According to transition-state theory on rev-vdW-DF2//r²SCAN+rVV10, the reaction Ru(tmm)(CO)3 → Ru(tmm)(CO)2* + CO (Ru(tmm)(CO)3 = tricarbonyl(trimethylenemethane)ruthenium) at a full inhibitor layer of 1,3-dimethylimidazol-2-ylidene (bound by IMe + H* → C5H9N2*; 0.7 per nm²) on methylated a-SiO2 slab modeling SiOCH, bearing 2.8 Si-CH3 groups and 1.4 OH groups per nm² (1.45 nm² supercell, gas pressure 10 Pa) (remark: not checked against measurements; an unconfirmed saddle; one patch of a glass that a learned potential made; the slab may have a lower form; with estimated vibrations) has a log10(net TOF / s⁻¹) at 150 °C, without competing reactions of -15.3, a log10(net TOF / s⁻¹) at 250 °C, without competing reactions of -12.5 and a log10(net TOF / s⁻¹) at 350 °C, without competing reactions of -10.5.
At the transition-state theory on optB88-vdW//r²SCAN+rVV10 level, the reaction O-[C3H9Si]* + GaMe3 → O-GaMe2* + [C3H9Si]Me (GaMe3 = trimethylgallium) at a full inhibitor layer of (dimethylamino)trimethylsilane (bound by SiMe3(NMe2) + H* → SiC3H9* + C2H7N; 2.7 per nm²) on amorphous Al2O3 with 7.2 OH per 100 Å² of surface (1.11 nm² supercell, gas pressure 10 Pa) (remark: not checked against measurements; one patch of a glass that a learned potential made; the slab has a lower form; with estimated vibrations) shows a log10(net TOF / s⁻¹) at 150 °C, without competing reactions of -16.9, a log10(net TOF / s⁻¹) at 250 °C, without competing reactions of -14.1 and a log10(net TOF / s⁻¹) at 350 °C, without competing reactions of -12.1.
According to transition-state theory on r²SCAN+rVV10, the reaction N-H* + Si2Cl6 → N-SiCl3* + SiHCl3 on amorphous Si3N4 with 4.3 NH2 and 4.3 NH per nm² (1.16 nm² cell, gas at 10 Pa) (remark: this method missed its lab check on sticking probabilities; a higher saddle may lie on the way; includes a surface proton's move; its edge-sharing tetrahedra may be unusually reactive; one patch of a glass that a learned potential made; the slab has a lower form; with estimated vibrations) has a log10(net TOF / s⁻¹) at 150 °C, without competing reactions of 1.2, a log10(net TOF / s⁻¹) at 250 °C, without competing reactions of 0.6, a log10(net TOF / s⁻¹) at 350 °C, without competing reactions of 0.2 and a log10(net TOF / s⁻¹) at 450 °C, without competing reactions of 0.0.
According to transition-state theory on rev-vdW-DF2//r²SCAN+rVV10, the reaction Hf(NO3)4 → HfN4O12* (with its ring open) at a full inhibitor layer of butanethiol (bound by BuSH → C4H9* + S* + ½ H2; 2.7 per nm²) on clean W(110) (1.48 nm² supercell, gas pressure 10 Pa) (remark: not checked against measurements; a product has no bond to the surface, and might desorb; an upper limit; its electronic state is in doubt; other bonds change too; the adsorbed precursor is ionized, so this holds only at about one per cell; with estimated vibrations) has a log10(net TOF / s⁻¹) at 150 °C, without competing reactions of 4.1, a log10(net TOF / s⁻¹) at 250 °C, without competing reactions of 4.0 and a log10(net TOF / s⁻¹) at 350 °C, without competing reactions of 4.0.
At the transition-state theory on r²SCAN+rVV10 level, the reaction Hf(OtBu)4 → C16H35HfO4* + H* (by C-H scission; Hf(OtBu)4 = tetrakis(tert-butoxo)hafnium) at a full inhibitor layer of (dimethylamino)trimethylsilane (bound by SiMe3(NMe2) → SiC5H14N* + ½ H2; 1.9 per nm²) on clean Ru(0001) (1.57 nm² supercell, gas pressure 10 Pa) (remark: not checked against measurements; an unconfirmed saddle; assumes that the H is carried off; the inhibitors move aside, over an unknown barrier; with estimated vibrations) shows a log10(net TOF / s⁻¹) at 150 °C, without competing reactions of -9.5, a log10(net TOF / s⁻¹) at 250 °C, without competing reactions of -8.8 and a log10(net TOF / s⁻¹) at 350 °C, without competing reactions of -8.3.
At the transition-state theory on HSE06-D3(BJ)//r²SCAN+rVV10 level, the reaction O-[C3H9Si]* + Hf(MeCp)2Me2 → O-Hf(MeCp)2Me* + [C3H9Si]Me (Hf(MeCp)2Me2 = dimethylbis(methylcyclopentadienyl)hafnium) at a full inhibitor layer of (dimethylamino)trimethylsilane (bound by SiMe3(NMe2) + H* → SiC3H9* + C2H7N; 2.5 per nm²), less one molecule per cell, on amorphous HfO2 with 6.7 OH per 100 Å² of surface (1.19 nm² supercell, gas pressure 10 Pa) (remark: not checked against measurements; a higher saddle may lie on the way; an unconfirmed saddle; one patch of a glass that a learned potential made; with estimated vibrations) shows a log10(net TOF / s⁻¹) at 150 °C, without competing reactions of -30.7, a log10(net TOF / s⁻¹) at 250 °C, without competing reactions of -25.2 and a log10(net TOF / s⁻¹) at 350 °C, without competing reactions of -21.6.
At the transition-state theory on optB88-vdW//r²SCAN+rVV10 level, the reaction Ru(PhEt)(Et-chd) → Ru(PhEt)* + Et-chd* (Ru(PhEt)(Et-chd) = (1-ethyl-1,4-cyclohexadiene)(ethylbenzene)ruthenium) at a full inhibitor layer of aniline (bound by aniline → C6H6N* + ½ H2; 4.5 per nm²) on bare TiN(100) (1.78 nm² cell, gas at 10 Pa) (remark: not checked against measurements; a structure isn't fully relaxed; a surface atom is drawn up, over an unknown barrier; from a constrained structure, not a true saddle; its electronic state is in doubt; the final products' energy is unknown; with estimated vibrations) shows a log10(net TOF / s⁻¹) at 150 °C, without competing reactions of -64.8, a log10(net TOF / s⁻¹) at 250 °C, without competing reactions of -52.7 and a log10(net TOF / s⁻¹) at 350 °C, without competing reactions of -44.4.